DFT results

[GAM] Au18 Pd13 Pt2 (P1, triclinic), middle one of the dopant pairs (remark: doubtful: it includes the strain energy of another functional's geometry): interaction energy of the pair (negative for attraction) = 0.144 eV